Simulation summary

GaMgAgTe3 (P-4) | HSE06+D3 | V/N 30.1 Å³ per atom
Sc11Ga20ReO48 (F222) | DFT (r2SCAN) | V/N 10.6 Å³ per atom
NiScC2 (P4/nmm) | DFT (r2SCAN) | V/N 10.2 Å³ per atom
Cd7Mg16GeTe8Se16 (Pm) | HSEsol | V/N 28.6 Å³ per atom